Relaxed structures from a DFT study of interstitial N near the interface of SiO2 on Si3N4

They can include metastable forms and reference structures, such as a clean host or a free molecule. Learned potentials proposed many of the starting structures, and made any amorphous part.

A periodic cell (H11N82O75Si97, charge +1), relaxed in r2SCAN:
265
Lattice="11.3 0 0 0 11.3 0 0.0291 0.0511 25.4063" pbc="T T T"
O 6.308 10.13 0.138
Si 6.891 8.617 0.242
N 1.808 6.436 0.328
Si 3.226 9.722 0.326
O 10.53 10.567 0.291
O 9.04 5.844 0.426
N 10.727 7.844 0.416
Si 9.65 2.237 0.668
O 5.003 5.907 0.791
N 4.199 8.347 0.807
O 11.105 2.931 0.919
N 1.687 9.245 0.878
Si 1.172 1.999 1.068
Si 6.144 4.791 1.079
N 3.787 11.137 1.102
N 8.318 3.082 1.271
Si 3.503 3.804 1.336
Si 5.521 10.899 1.287
Si 10.041 6.609 1.433
N 6.28 1.025 1.615
O 2.573 2.522 1.694
N 5.114 3.498 1.726
N 9.277 0.848 1.798
N 6.652 7.957 1.828
Si 10.634 11.105 1.86
N 11.236 5.5 2.012
Si 1.556 6.115 1.961
Si 7.793 1.578 2.058
N 0.684 0.865 2.218
N 2.745 4.949 2.337
N 7.125 5.272 2.433
Si 5.047 8.399 2.369
Si 1.315 9.179 2.575
Si 5.541 2.142 2.729
Si 8.054 3.879 2.779
N 10.989 9.754 2.839
N 5.22 10.036 2.804
N 9.17 7.099 2.917
H 10.275 9.04 2.942
Si 3.773 11.006 2.897
Si 7.414 6.915 2.952
N 1.495 7.53 3.066
N 7.104 2.532 3.401
Si 10.995 4.615 3.462
H 3.651 6.853 3.457
N 2.393 10.17 3.513
N 4.326 1.253 3.642
N 0.887 3.418 3.743
N 9.497 3.854 3.725
N 4.421 7.464 3.68
Si 0.71 1.686 3.827
Si 2.396 4.231 3.849
H 9.716 1.844 4.053
N 10.459 1.28 4.433
Si 9.675 6.721 4.558
N 6.84 7.351 4.589
N 2.428 5.662 4.727
N 11.175 5.993 4.653
Si 1.357 6.915 4.717
N 1.963 1.136 4.899
N 3.445 3.517 4.996
Si 3.531 1.853 5.107
Si 1.892 10.71 5.092
H 7.404 2.44 5.191
N 8.466 5.548 5.16
Si 5.248 7.191 5.158
Si 9.029 3.987 5.436
N 0.321 10.406 5.657
Si 10.269 0.306 5.762
N 8.051 2.693 5.949
Si 7.796 6.843 5.947
N 9.27 7.782 5.862
Si 3.312 4.981 5.961
N 4.87 5.662 6.03
N 1.857 7.704 6.2
N 3.072 10.143 6.237
H 10.902 4.922 6.317
N 8.905 10.684 6.266
H 5.551 10.661 6.425
N 10.208 4.242 6.609
N 5.066 8.265 6.552
N 4.178 1.53 6.687
Si 3.353 8.525 6.79
Si 9.289 9.093 6.899
Si 4.281 11.129 6.973
N 10.729 0.863 7.287
N 2.273 5.176 7.364
Si 5.791 5.272 7.449
N 7.004 6.555 7.418
Si 0.355 10.65 7.361
Si 7.455 2.487 7.542
N 6.057 3.546 7.649
Si 1.82 6.802 7.731
Si 7.972 10.903 7.747
N 7.692 9.166 7.753
N 6.786 0.872 7.918
Si 6.329 8.139 7.868
N 10.752 9.305 7.943
N 1.625 0.222 8.135
Si 4.668 2.554 8.085
Si 10.241 3.795 8.224
N 0.577 3.169 8.263
N 3.162 7.694 8.321
Si 0.518 1.502 8.389
N 8.913 2.725 8.492
Si 1.952 4.074 8.623
N 4.208 10.849 8.701
N 3.259 3.1 8.873
N 4.896 5.548 8.863
N 0.571 6.97 8.925
Si 5.653 0.38 9.242
N 8.871 11.181 9.187
Si 0.228 8.624 9.29
Si 2.584 10.984 9.429
N 10.197 4.878 9.547
Si 4.288 7.024 9.451
N 5.605 8.158 9.473
Si 9.383 1.486 9.587
H 5.265 4.99 9.626
N 5.089 1.871 9.711
N 1.681 9.564 9.859
N 11.069 1.298 9.951
H 9.337 4.875 10.075
N 1.686 4.843 10.151
Si 0.22 5.754 10.173
N 6.457 10.659 10.303
Si 3.56 2.314 10.413
N 2.396 1.02 10.658
Si 8.042 11.193 10.677
N 10.874 8.717 10.876
Si 5.844 9.155 10.852
N 8.412 1.6 10.978
N 3.846 6.513 11.045
H 8.757 7.085 10.985
Si 2.903 5.039 11.341
Si 0.63 0.904 11.352
Si 1.141 9.246 11.455
N 3.663 3.502 11.703
Si 9.928 7.566 11.731
N 11.115 6.267 11.798
O 7.017 8.764 11.941
N 4.442 9.198 11.926
N 8.687 10.782 12.239
Si 3.724 7.664 12.325
N 0.924 10.724 12.253
N 1.993 8.025 12.366
Si 9.053 1.201 12.492
N 10.757 1.639 12.578
O 2.181 5.427 12.756
O 5.596 4.787 12.944
Si 1.103 6.626 12.88
Si 7.41 9.973 13.003
N 6.061 11.098 13.043
Si 4.518 3.582 13.244
N 9.565 8.173 13.292
Si 4.585 10.28 13.323
H 10.126 8.999 13.483
O 3.263 11.213 13.501
O 5.381 2.287 13.631
O 8.015 1.663 13.683
N 4.568 7.078 13.8
Si 1.698 10.838 13.757
O 7.391 6.778 13.924
Si 6.479 1.177 13.976
Si 5.942 6 13.956
Si 0.09 1.96 14.106
O 1.165 3.16 14.147
O 0.779 6.905 14.458
Si 8.372 7.966 14.502
O 0.906 0.64 14.609
O 3.576 3.86 14.581
O 1.554 9.478 14.573
N 7.538 9.469 14.646
N 4.802 9.578 14.92
O 10.228 2.276 15.167
Si 4.424 7.957 15.29
Si 1.451 8.083 15.347
Si 2.221 3.405 15.363
O 6.105 5.206 15.377
O 6.364 0.55 15.489
Si 6.264 10.206 15.636
O 2.929 7.705 15.886
O 9.094 7.797 15.931
O 2.47 1.993 16.17
O 1.47 4.413 16.444
O 5.506 7.419 16.405
O 0.54 8.442 16.638
Si 10.196 2.094 16.763
Si 6.273 6.014 16.766
O 10.529 5.9 16.878
O 8.772 1.482 17.141
O 0.109 1.159 17.238
Si 9.271 6.851 17.219
O 6.196 9.94 17.248
Si 1.706 1.062 17.276
O 7.794 6.162 17.323
O 1.872 10.716 17.276
Si 0.177 4.716 17.423
O 10.445 3.482 17.522
Si 0.879 9.546 17.765
O 5.501 5.166 17.876
O 4.734 2.777 18.378
Si 7.992 1.741 18.523
O 7.342 3.225 18.482
O 10.819 9.953 18.533
O 9.633 7.6 18.62
Si 5.832 10.749 18.61
O 4.36 0.123 18.654
O 6.817 0.697 18.725
O 2.301 1.617 18.672
Si 5.879 3.864 18.743
O 0.638 5.058 18.932
N 1.439 8.371 18.992
Si 3.865 1.609 19.085
O 2.641 8.196 19.361
Si 9.908 8.951 19.47
O 9.043 1.456 19.71
O 8.476 9.601 19.78
O 5.972 9.861 19.97
O 5.913 4.405 20.263
O 4.047 6.319 20.45
Si 0.816 4.866 20.526
O 3.966 1.96 20.657
O 1.971 3.752 20.723
Si 2.76 7.185 20.801
O 10.642 8.841 20.922
Si 7.315 9.84 20.891
O 1.439 6.311 21.041
Si 8.962 0.975 21.255
O 10.73 4.466 21.304
Si 5.066 5.329 21.263
Si 3.206 3.079 21.535
O 7.665 11.305 21.546
O 10.263 0.085 21.625
O 3.014 8.361 21.856
O 8.957 2.4 22.031
O 7.226 8.655 21.998
O 4.162 4.273 22.092
O 6.002 6.279 22.129
Si 10.873 9.966 22.094
O 1.177 10.207 22.287
Si 10.063 3.505 22.48
O 2.63 2.294 22.792
Si 6.898 7.355 22.933
O 11.283 2.613 23.03
Si 2.218 9.199 23
O 8.24 6.559 23.378
O 10.182 9.424 23.45
Si 1.423 2.854 23.68
O 9.359 4.313 23.697
O 1.506 4.541 23.711
O 1.29 8.139 23.797
O 3.696 6.495 23.989
O 3.23 9.854 24.081
N 6.129 7.764 24.402
Si 8.389 5.355 24.472
Si 2.558 5.45 24.576
H 9.549 1.802 24.705
O 1.534 1.823 24.924
O 6.948 4.782 25.013
Si 4.715 7.144 25.128
Si 9.984 9.248 25.051
O 3.377 4.194 25.19
O 8.456 8.888 25.31
Si 1.088 7.964 25.388

A periodic cell (H11N82O75Si97, charge +1), relaxed in r2SCAN:
265
Lattice="11.3 0 0 0 11.3 0 0.0291 0.0511 25.4063" pbc="T T T"
O 6.307 10.131 0.138
Si 6.87 8.609 0.243
N 1.8 6.469 0.342
Si 3.222 9.736 0.319
O 10.492 10.569 0.313
O 8.964 5.913 0.392
N 10.728 7.844 0.416
Si 9.647 2.233 0.697
O 4.961 5.927 0.826
N 4.187 8.365 0.815
O 11.108 2.923 0.917
N 1.675 9.269 0.863
Si 1.171 1.985 1.061
Si 6.088 4.804 1.127
N 3.785 11.148 1.098
N 8.322 3.09 1.286
Si 3.468 3.814 1.335
Si 5.519 10.908 1.283
Si 10.012 6.609 1.411
N 6.269 1.04 1.611
O 2.561 2.518 1.695
N 9.266 0.854 1.836
N 5.074 3.509 1.752
N 6.633 7.955 1.83
Si 10.618 11.107 1.88
N 11.205 5.497 1.991
Si 1.526 6.128 1.961
Si 7.779 1.589 2.07
N 0.678 0.86 2.217
N 2.707 4.954 2.336
Si 5.036 8.409 2.376
N 7.104 5.276 2.452
Si 1.31 9.185 2.568
Si 5.522 2.148 2.733
Si 8.042 3.885 2.792
N 10.984 9.752 2.847
N 5.218 10.047 2.802
N 9.158 7.102 2.906
Si 3.769 11.012 2.893
Si 7.405 6.921 2.954
H 10.274 9.034 2.95
N 1.484 7.536 3.067
N 7.084 2.541 3.407
Si 10.986 4.611 3.448
H 3.642 6.864 3.467
N 2.392 10.171 3.505
N 4.318 1.253 3.643
N 0.879 3.419 3.744
N 9.493 3.85 3.728
N 4.416 7.473 3.689
Si 0.712 1.687 3.827
Si 2.384 4.236 3.854
H 9.716 1.831 4.06
N 10.466 1.276 4.439
Si 9.677 6.722 4.542
N 11.177 5.992 4.636
N 6.843 7.357 4.591
N 2.43 5.666 4.732
Si 1.358 6.918 4.719
N 1.963 1.134 4.9
N 3.438 3.517 4.995
Si 3.529 1.853 5.108
Si 1.901 10.706 5.089
H 7.417 2.448 5.194
N 8.47 5.549 5.15
Si 5.252 7.189 5.159
Si 9.042 3.994 5.443
N 0.334 10.396 5.658
Si 10.287 0.298 5.766
N 8.069 2.694 5.95
Si 7.806 6.845 5.941
N 9.283 7.779 5.851
Si 3.318 4.981 5.961
N 4.88 5.656 6.025
N 1.862 7.701 6.207
N 3.091 10.138 6.224
H 10.899 4.956 6.329
N 8.924 10.677 6.264
H 5.571 10.661 6.405
N 10.21 4.271 6.626
N 5.076 8.26 6.555
N 4.19 1.526 6.681
Si 3.362 8.522 6.79
Si 9.309 9.086 6.896
Si 4.302 11.123 6.96
N 10.753 0.854 7.29
N 2.287 5.173 7.369
Si 5.806 5.263 7.441
N 7.018 6.547 7.41
Si 0.375 10.638 7.363
Si 7.477 2.483 7.542
N 6.074 3.538 7.645
Si 1.833 6.797 7.739
N 7.709 9.157 7.744
Si 7.989 10.894 7.741
N 6.808 0.867 7.912
Si 6.347 8.13 7.863
N 10.773 9.293 7.945
N 1.653 0.208 8.127
Si 4.684 2.546 8.082
Si 10.26 3.802 8.236
N 0.593 3.164 8.262
N 3.179 7.689 8.322
Si 0.55 1.494 8.385
N 8.941 2.719 8.484
Si 1.968 4.07 8.628
N 4.236 10.835 8.689
N 3.273 3.089 8.871
N 4.91 5.539 8.854
N 0.59 6.958 8.939
Si 5.677 0.37 9.235
N 8.901 11.167 9.172
Si 0.248 8.614 9.297
Si 4.31 7.015 9.446
Si 2.613 10.968 9.422
N 5.636 8.14 9.467
Si 9.427 1.468 9.563
N 10.22 4.871 9.576
H 5.274 4.976 9.616
N 5.106 1.859 9.705
N 11.109 1.272 9.944
N 1.708 9.55 9.858
H 9.366 4.843 10.114
N 1.704 4.834 10.159
Si 0.245 5.75 10.203
N 6.495 10.649 10.286
Si 3.577 2.301 10.409
N 2.427 0.996 10.655
Si 8.078 11.195 10.665
Si 5.901 9.139 10.839
N 8.455 1.6 10.949
N 10.909 8.703 10.885
N 3.866 6.499 11.037
H 8.799 7.066 11.038
Si 2.918 5.034 11.346
Si 0.668 0.872 11.353
Si 1.183 9.225 11.459
N 3.664 3.49 11.696
N 11.168 6.271 11.84
Si 9.976 7.561 11.764
O 7.084 8.768 11.927
N 4.505 9.173 11.903
N 8.738 10.796 12.227
Si 3.779 7.651 12.317
N 0.967 10.691 12.268
N 2.049 8.028 12.393
Si 9.089 1.218 12.47
N 10.812 1.613 12.562
O 2.215 5.424 12.774
O 5.604 4.755 12.942
Si 1.154 6.64 12.939
Si 7.469 9.982 12.99
N 6.118 11.102 13.009
Si 4.501 3.567 13.244
N 9.634 8.184 13.322
Si 4.662 10.256 13.29
O 3.332 11.153 13.45
H 10.203 9.004 13.514
O 8.005 1.738 13.596
O 5.35 2.265 13.632
N 4.67 7.075 13.761
Si 1.785 10.775 13.757
Si 6.502 1.197 13.929
Si 6.021 5.98 13.92
O 7.469 6.781 13.916
Si 0.095 1.828 14.128
O 0.935 3.189 14.367
O 3.495 3.817 14.541
O 0.868 6.927 14.529
Si 8.425 7.989 14.516
O 1.122 0.667 14.573
N 7.594 9.492 14.636
O 1.592 9.468 14.658
N 4.883 9.582 14.892
O 10.136 1.62 15.111
Si 4.555 7.954 15.249
O 6.207 5.18 15.335
O 6.431 0.582 15.45
Si 2.175 3.417 15.41
Si 1.578 8.074 15.459
Si 6.321 10.244 15.617
O 3.09 7.662 15.854
O 9.127 7.871 15.968
O 2.471 2.042 16.244
O 5.679 7.436 16.335
O 1.534 4.485 16.508
Si 10.139 2.019 16.661
O 10.277 3.612 16.711
Si 6.387 6.007 16.711
O 10.651 6.058 16.914
O 0.883 8.377 16.885
Si 0.071 4.669 17.222
Si 9.331 6.915 17.244
O 6.213 10.022 17.233
O 8.768 1.537 17.304
O 7.895 6.14 17.312
O 1.886 10.809 17.316
Si 1.704 1.128 17.36
O 0.119 1.398 17.417
O 5.555 5.175 17.782
Si 1.265 9.483 18.011
O 4.779 2.798 18.371
Si 5.87 10.774 18.63
O 2.345 1.659 18.743
Si 7.991 1.808 18.678
O 7.338 3.291 18.684
O 9.666 7.62 18.674
O 11.15 9.812 18.743
O 4.41 0.163 18.785
O 6.851 0.716 18.827
Si 5.856 3.942 18.762
O 0.117 4.488 18.839
Si 3.905 1.668 19.131
O 2.378 8.87 19.07
Si 10.04 8.933 19.547
O 8.621 9.644 19.83
O 9.008 1.555 19.902
O 6.055 9.76 19.894
N 1.484 6.626 19.982
O 4.004 6.813 20.093
O 5.706 4.639 20.209
Si 2.759 7.851 20.265
Si 0.328 4.415 20.401
O 3.949 2.167 20.673
O 1.596 3.51 20.718
O 0.918 5.991 20.937
Si 7.362 9.761 20.862
Si 4.785 5.682 21.018
O 10.719 8.741 21.026
O 10.31 4.179 21.286
Si 8.877 0.885 21.373
Si 3.027 3.234 21.451
O 7.584 11.214 21.577
O 10.2 11.304 21.645
O 3.676 4.706 21.699
O 2.932 8.565 21.697
O 7.272 8.58 21.965
O 5.711 6.468 22.053
Si 10.864 9.932 22.158
O 8.807 2.171 22.35
O 1.128 10.3 22.405
Si 9.893 3.329 22.64
O 2.681 2.514 22.83
Si 6.79 7.325 22.894
Si 2.214 9.252 22.98
O 11.264 2.608 23.069
O 8.059 6.384 23.281
O 10.148 9.386 23.49
Si 1.403 2.916 23.712
O 9.289 4.233 23.827
O 1.411 4.598 23.771
O 1.325 8.142 23.77
O 3.671 6.514 24.004
O 3.251 9.854 24.071
N 6.106 7.757 24.402
Si 8.287 5.317 24.496
Si 2.523 5.483 24.585
H 9.547 1.754 24.753
O 1.551 1.837 24.914
O 6.867 4.745 25.062
Si 4.686 7.153 25.142
Si 9.959 9.241 25.086
O 3.341 4.214 25.187
O 8.439 8.857 25.333
Si 1.085 7.986 25.368

A periodic cell (H11N82O75Si97, charge +1), relaxed in r2SCAN:
265
Lattice="11.3 0 0 0 11.3 0 0.0291 0.0511 25.4063" pbc="T T T"
O 6.295 10.154 0.138
Si 6.867 8.637 0.244
N 1.786 6.476 0.332
Si 3.207 9.742 0.312
O 10.504 10.597 0.31
O 8.998 5.899 0.379
N 10.712 7.871 0.419
Si 9.625 2.258 0.678
O 4.98 5.933 0.786
N 4.181 8.374 0.812
O 11.077 2.956 0.925
N 1.667 9.275 0.872
Si 1.146 2.024 1.051
Si 6.113 4.812 1.081
N 3.768 11.158 1.091
N 8.295 3.105 1.276
Si 3.471 3.836 1.316
Si 5.501 10.923 1.281
Si 10.01 6.625 1.411
N 6.257 1.051 1.61
O 2.551 2.543 1.663
N 5.081 3.523 1.717
N 9.255 0.874 1.816
N 6.626 7.975 1.831
Si 10.615 11.131 1.874
N 11.204 5.515 1.997
Si 1.525 6.138 1.957
Si 7.767 1.602 2.065
N 0.669 0.89 2.21
N 2.714 4.97 2.331
N 7.103 5.291 2.429
Si 5.025 8.424 2.373
Si 1.297 9.197 2.571
Si 5.511 2.168 2.721
Si 8.031 3.899 2.787
N 10.973 9.776 2.848
N 5.2 10.063 2.801
Si 7.393 6.932 2.948
N 9.148 7.109 2.908
H 10.259 9.062 2.949
Si 3.75 11.027 2.885
N 1.473 7.547 3.07
N 7.072 2.557 3.405
Si 10.977 4.622 3.448
H 3.626 6.884 3.464
N 2.376 10.187 3.508
N 4.3 1.274 3.631
N 0.875 3.431 3.737
N 9.483 3.857 3.726
N 4.405 7.485 3.687
Si 0.701 1.7 3.826
Si 2.381 4.247 3.846
H 9.703 1.827 4.06
N 10.458 1.284 4.446
Si 9.66 6.725 4.545
N 11.161 5.996 4.643
N 6.828 7.358 4.591
N 2.417 5.673 4.731
Si 1.341 6.923 4.719
N 1.949 1.144 4.904
N 3.429 3.525 4.993
Si 3.517 1.862 5.104
Si 1.885 10.716 5.093
H 7.403 2.447 5.205
N 8.454 5.549 5.154
Si 5.237 7.195 5.159
Si 9.029 3.993 5.444
N 0.32 10.402 5.669
Si 10.275 0.305 5.776
Si 7.788 6.845 5.944
N 9.264 7.78 5.858
N 8.058 2.693 5.958
Si 3.301 4.985 5.963
N 4.862 5.663 6.029
N 1.842 7.702 6.211
N 3.069 10.142 6.232
H 10.883 4.947 6.345
N 8.913 10.679 6.275
H 5.551 10.663 6.413
N 10.191 4.263 6.636
N 5.058 8.265 6.557
N 4.174 1.529 6.68
Si 3.342 8.524 6.793
Si 9.293 9.085 6.905
Si 4.281 11.126 6.964
N 10.735 0.854 7.306
N 2.268 5.168 7.373
Si 5.788 5.267 7.444
N 6.999 6.552 7.415
Si 0.357 10.638 7.375
Si 7.461 2.483 7.551
N 6.058 3.54 7.649
Si 1.814 6.793 7.74
N 7.691 9.161 7.755
Si 7.977 10.897 7.75
N 6.792 0.865 7.918
Si 6.326 8.135 7.869
N 10.758 9.29 7.958
Si 4.668 2.545 8.083
N 1.627 0.205 8.153
Si 10.241 3.795 8.248
N 0.574 3.159 8.28
N 3.159 7.688 8.323
Si 0.524 1.49 8.411
N 8.917 2.716 8.512
Si 1.952 4.064 8.635
N 4.215 10.837 8.694
N 3.256 3.08 8.875
N 4.891 5.539 8.858
N 0.578 6.952 8.949
Si 5.658 0.367 9.238
N 8.875 11.173 9.192
Si 0.236 8.608 9.309
Si 4.286 7.014 9.447
Si 2.597 10.963 9.438
N 5.604 8.147 9.473
Si 9.394 1.472 9.605
N 10.208 4.864 9.586
H 5.259 4.979 9.62
N 5.094 1.857 9.706
N 1.697 9.542 9.878
N 11.083 1.275 9.979
H 9.346 4.865 10.112
N 1.697 4.823 10.172
Si 0.237 5.739 10.211
N 6.46 10.645 10.302
Si 3.567 2.296 10.414
N 2.414 0.991 10.677
Si 8.045 11.172 10.678
N 10.899 8.689 10.899
Si 5.848 9.143 10.852
N 8.423 1.575 10.999
N 3.846 6.503 11.04
H 8.785 7.059 11.057
Si 0.651 0.858 11.379
Si 2.918 5.025 11.357
Si 1.172 9.211 11.477
N 3.694 3.491 11.695
N 11.156 6.25 11.849
Si 9.968 7.547 11.778
O 7.014 8.732 11.943
N 4.442 9.196 11.918
N 8.694 10.737 12.231
Si 3.755 7.649 12.324
N 0.948 10.676 12.29
N 2.024 8.01 12.419
Si 9.075 1.147 12.501
N 10.766 1.577 12.605
O 2.221 5.406 12.791
O 5.655 4.766 12.902
Si 1.142 6.609 12.949
Si 7.418 9.936 13.005
N 6.078 11.071 13.044
Si 4.587 3.553 13.209
N 9.63 8.177 13.336
Si 4.59 10.266 13.325
H 10.18 9.014 13.508
O 5.468 2.265 13.561
O 3.242 11.155 13.558
O 8.077 1.6 13.724
N 4.666 7.061 13.75
Si 1.682 10.742 13.825
Si 6.029 5.981 13.907
O 7.481 6.765 13.916
Si 6.523 1.143 13.972
O 1.317 2.954 14.033
Si 0.126 1.87 14.122
O 0.833 6.866 14.538
Si 8.428 7.967 14.532
O 3.664 3.747 14.58
O 0.836 0.514 14.668
O 1.531 9.411 14.697
N 7.566 9.455 14.658
N 4.835 9.557 14.904
O 10.37 2.345 15.242
Si 4.52 7.924 15.243
Si 2.306 3.221 15.295
O 6.198 5.17 15.318
O 6.375 0.539 15.488
Si 1.54 8.006 15.474
Si 6.276 10.195 15.636
O 3.059 7.607 15.841
O 9.14 7.801 15.979
O 2.462 1.845 16.186
O 1.478 4.298 16.262
O 5.647 7.417 16.326
Si 6.334 5.984 16.704
Si 10.277 2.02 16.82
O 10.491 5.787 16.817
O 0.834 8.229 16.908
O 8.773 1.598 17.131
Si 0.21 4.622 17.209
Si 9.297 6.816 17.239
O 6.16 9.95 17.246
Si 1.719 0.899 17.335
O 0.108 0.978 17.265
O 7.833 6.113 17.33
O 1.984 10.581 17.466
O 10.633 3.369 17.656
O 5.482 5.157 17.757
Si 1.221 9.277 18.102
O 4.705 2.809 18.354
Si 7.984 1.8 18.524
O 1.857 5.971 18.502
O 7.296 3.268 18.585
Si 5.843 10.775 18.609
O 4.388 0.174 18.741
O 6.851 0.706 18.673
O 2.283 1.612 18.683
Si 5.818 3.927 18.734
O 9.721 7.488 18.667
O 11.083 9.726 18.712
N 0.899 5.223 18.773
Si 3.846 1.658 19.102
O 2.092 8.477 19.243
Si 9.991 8.857 19.539
O 9.07 1.495 19.677
O 8.556 9.555 19.755
O 6.034 9.851 19.932
O 5.74 4.618 20.186
O 3.859 6.59 20.253
Si 2.531 7.507 20.491
O 3.927 2.122 20.648
O 1.846 3.834 20.717
Si 0.763 5.018 20.654
Si 7.374 9.839 20.849
O 1.316 6.493 21.007
O 10.625 8.756 21.04
Si 4.857 5.617 21.102
Si 8.976 0.991 21.214
O 10.635 4.572 21.283
Si 3.155 3.239 21.51
O 7.676 11.329 21.469
O 10.25 0.073 21.588
O 2.908 8.486 21.734
O 8.95 2.416 21.999
O 3.993 4.544 21.972
O 5.826 6.515 22
O 7.276 8.714 22.009
Si 10.847 9.97 22.131
O 1.122 10.283 22.366
Si 10.016 3.545 22.465
O 2.647 2.449 22.794
Si 6.826 7.412 22.889
O 11.282 2.693 22.963
Si 2.193 9.229 22.969
O 8.117 6.508 23.294
O 10.122 9.47 23.482
Si 1.4 2.939 23.67
O 9.316 4.328 23.694
O 1.452 4.628 23.701
O 1.274 8.161 23.782
O 3.672 6.553 23.991
O 3.221 9.85 24.067
Si 8.325 5.373 24.447
N 6.11 7.794 24.395
Si 2.532 5.513 24.564
H 9.534 1.821 24.712
O 1.487 1.883 24.893
O 6.907 4.782 25.014
Si 4.695 7.178 25.128
Si 9.956 9.277 25.076
O 3.33 4.237 25.171
O 8.438 8.895 25.346
Si 1.068 7.999 25.375
